Computed values

Bis(acetylacetonato)dicarbonylruthenium adsorbed on amorphous Al2O3 surface bearing 7.2 OH groups per nm² (2.22 nm² supercell) was studied in transition-state theory on HSE06-D3(BJ)//r2SCAN+rVV10 (remark: not checked against measurements; one patch of a glass that a learned potential made; the slab has a lower form), where its Arrhenius E_des for intact molecular desorption at 250 °C equals 1.48 eV, its log10 of the first-order rate constant for molecular desorption in s⁻¹ at 150 °C equals 3.4, its log10 of the first-order rate constant for molecular desorption in s⁻¹ at 250 °C equals 6.8, its log10 of the first-order rate constant for molecular desorption in s⁻¹ at 350 °C equals 9.1 and its log10 of the first-order rate constant for molecular desorption in s⁻¹ at 450 °C equals 10.7.

Within transition-state theory on r2SCAN+rVV10, bis(cyclopentadienyl)dimethylhafnium adsorbed on a full inhibitor layer of trimethoxy(propyl)silane (bound by Si(nPr)(OMe)3 → SiC6H15O3* + ½ H2; 1.9 per nm²) on clean Ru(0001) surface (1.57 nm² supercell) (remark: not checked against measurements; with estimated vibrations) is found to have an Arrhenius E_des for intact molecular desorption at 250 °C of 0.57 eV, a log10 of the attempt frequency for molecular desorption in s⁻¹ at 250 °C of 17.8, a log10 of the first-order rate constant for molecular desorption in s⁻¹ at 150 °C of 10.9 and a log10 of the first-order rate constant for molecular desorption in s⁻¹ at 250 °C of 12.3.

(cyclopentadienyl)indium adsorbed on a full inhibitor layer of (dimethylamino)trimethylsilane (bound by SiMe3(NMe2) + H* → SiC3H9* + C2H7N; 2.5 per nm²) on amorphous HfO2 surface bearing 6.7 OH groups per nm² (1.19 nm² supercell) was studied in transition-state theory on r2SCAN+rVV10 (remark: not checked against measurements; one patch of a glass that a learned potential made; with estimated vibrations), where its Arrhenius E_des for intact molecular desorption at 250 °C equals 0.56 eV, its log10 of the attempt frequency for molecular desorption in s⁻¹ at 250 °C equals 16.1, its log10 of the first-order rate constant for molecular desorption in s⁻¹ at 150 °C equals 9.4, its log10 of the first-order rate constant for molecular desorption in s⁻¹ at 250 °C equals 10.7 and its log10 of the first-order rate constant for molecular desorption in s⁻¹ at 350 °C equals 11.6.

Within transition-state theory on r2SCAN+rVV10, MoCl5 adsorbed on a full inhibitor layer of (dimethylamino)dimethyl(3,3,3-trifluoropropyl)silane (bound by SiMe2(C2H4CF3)(NMe2) → SiC7H15NF3* + ½ H2; 2.0 per nm²), less one molecule per cell, on bare Mo(110) (1.54 nm² cell) (remark: not checked against measurements; with estimated vibrations) is found to have an Arrhenius E_des for intact molecular desorption at 400 °C of 6.74 eV, a log10 of the attempt frequency for molecular desorption in s⁻¹ at 400 °C of 18.1, a log10 of the first-order rate constant for molecular desorption in s⁻¹ at 250 °C of -46.9, a log10 of the first-order rate constant for molecular desorption in s⁻¹ at 400 °C of -32.4 and a log10 of the first-order rate constant for molecular desorption in s⁻¹ at 550 °C of -23.2.

Within transition-state theory on optB88-vdW//r2SCAN+rVV10, bis(N,N'-diisopropylacetamidinato)manganese adsorbed on amorphous SiO2 with a methylated surface, used as a model of SiOCH, having 2.8 Si-CH3 and 1.4 OH per square nanometer (1.45 nm² supercell) (remark: not checked against measurements; one patch of a glass that a learned potential made; the slab may have a lower form) is found to have an Arrhenius E_des for intact molecular desorption at 250 °C of 1.36 eV, a log10 of the first-order rate constant for molecular desorption in s⁻¹ at 150 °C of 3.8, a log10 of the first-order rate constant for molecular desorption in s⁻¹ at 250 °C of 7.0, a log10 of the first-order rate constant for molecular desorption in s⁻¹ at 350 °C of 9.1 and a log10 of the first-order rate constant for molecular desorption in s⁻¹ at 450 °C of 10.5.

RuO4 adsorbed on a full inhibitor layer of octylphosphonic acid (bound by OctPO3H2 → PC8H18O3* + ½ H2; 5.0 per nm²), less one molecule per cell, on bare TiN(100) surface (1.78 nm² supercell) was studied in transition-state theory on r2SCAN+rVV10 (remark: not checked against measurements; its electronic state is in doubt; with estimated vibrations), where its Arrhenius E_des for intact molecular desorption at 250 °C equals 5.19 eV, its log10 of the attempt frequency for molecular desorption in s⁻¹ at 250 °C equals 17.8, its log10 of the first-order rate constant for molecular desorption in s⁻¹ at 150 °C equals -44.0, its log10 of the first-order rate constant for molecular desorption in s⁻¹ at 250 °C equals -32.2 and its log10 of the first-order rate constant for molecular desorption in s⁻¹ at 350 °C equals -24.2.

Within transition-state theory on HSE06-D3(BJ)//r2SCAN+rVV10, tricarbonyl(2,3-dimethylbutadiene)ruthenium adsorbed on hydroxylated rutile-type SnO2(110) with 4.7 μ1-OH and 4.7 μ2-OH per nm² (1.29 nm² supercell) (remark: not checked against measurements; sensitive to the slab's thickness) is found to have an Arrhenius E_des for intact molecular desorption at 250 °C of 0.60 eV, a log10 of the first-order rate constant for molecular desorption in s⁻¹ at 150 °C of 10.5, a log10 of the first-order rate constant for molecular desorption in s⁻¹ at 250 °C of 11.9 and a log10 of the first-order rate constant for molecular desorption in s⁻¹ at 350 °C of 12.8.

Within transition-state theory on r2SCAN+rVV10, HfCl4 adsorbed on a full inhibitor layer of 3-hexyne (bound by hexyne → C6H9* + ½ H2; 3.2 per nm²), less one molecule per cell, on bare TaN(100) (cubic, distorted) (1.54 nm² supercell) (remark: not checked against measurements; it binds more strongly between the inhibitors; its electronic state is in doubt; the ideal slab's distortion is peculiar to this cell; with estimated vibrations) is found to have an Arrhenius E_des for intact molecular desorption at 250 °C of 1.11 eV, a log10 of the attempt frequency for molecular desorption in s⁻¹ at 250 °C of 18.0, a log10 of the first-order rate constant for molecular desorption in s⁻¹ at 150 °C of 4.8, a log10 of the first-order rate constant for molecular desorption in s⁻¹ at 250 °C of 7.3 and a log10 of the first-order rate constant for molecular desorption in s⁻¹ at 350 °C of 9.0.

Within transition-state theory on r2SCAN+rVV10, WOCl4 adsorbed on a full inhibitor layer of butanethiol (bound by BuSH → C4H9S* + ½ H2; 6.1 per nm²) on clean W(110) surface (1.48 nm² supercell) (remark: not checked against measurements; the adsorbed precursor is ionized, so this holds only at about one per cell; with estimated vibrations) is found to have an Arrhenius E_des for intact molecular desorption at 400 °C of 1.19 eV, a log10 of the attempt frequency for molecular desorption in s⁻¹ at 400 °C of 16.7, a log10 of the first-order rate constant for molecular desorption in s⁻¹ at 250 °C of 5.3, a log10 of the first-order rate constant for molecular desorption in s⁻¹ at 400 °C of 7.8 and a log10 of the first-order rate constant for molecular desorption in s⁻¹ at 550 °C of 9.4.

(cyclopentadienyl)tris(dimethylamido)hafnium adsorbed on (2×1)-reconstructed Si(100) with each dimer capped by one NH2 and one H (NH2 groups all on the same side of the row) (1.18 nm² supercell) was studied in transition-state theory on ωB97M-V//r2SCAN+rVV10 (remark: not checked against measurements), where its Arrhenius E_des for intact molecular desorption at 250 °C equals 0.76 eV, its log10 of the first-order rate constant for molecular desorption in s⁻¹ at 150 °C equals 10.2 and its log10 of the first-order rate constant for molecular desorption in s⁻¹ at 250 °C equals 12.0.

Bis(ethylbenzene)molybdenum adsorbed on amorphous Si3N4 functionalized with fluorine at 4.3 atoms/nm² and NH at 4.3 groups/nm² (1.16 nm² supercell) was studied in transition-state theory on rev-vdW-DF2//r2SCAN+rVV10 (remark: not checked against measurements; a structure isn't fully relaxed; crowded by its periodic images; one patch of a glass that a learned potential made; the slab has a lower form), where its Arrhenius E_des for intact molecular desorption at 250 °C equals 0.71 eV, its log10 of the first-order rate constant for molecular desorption in s⁻¹ at 150 °C equals 9.4, its log10 of the first-order rate constant for molecular desorption in s⁻¹ at 250 °C equals 11.0, its log10 of the first-order rate constant for molecular desorption in s⁻¹ at 350 °C equals 12.1 and its log10 of the first-order rate constant for molecular desorption in s⁻¹ at 450 °C equals 12.9.

Within transition-state theory on r2SCAN+rVV10, tricarbonyl(trimethylenemethane)ruthenium adsorbed on a full inhibitor layer of butanethiol (bound by BuSH + OH* → C4H9S* + H2O; 4.1 per nm²), less one molecule per cell, on Mo native oxide, modeled as a-MoO3 with 4.1 OH/nm² (1.46 nm² supercell) (remark: not checked against measurements; one patch of a glass that a learned potential made; with estimated vibrations) is found to have an Arrhenius E_des for intact molecular desorption at 250 °C of 0.66 eV, a log10 of the attempt frequency for molecular desorption in s⁻¹ at 250 °C of 17.6, a log10 of the first-order rate constant for molecular desorption in s⁻¹ at 150 °C of 9.7, a log10 of the first-order rate constant for molecular desorption in s⁻¹ at 250 °C of 11.2 and a log10 of the first-order rate constant for molecular desorption in s⁻¹ at 350 °C of 12.2.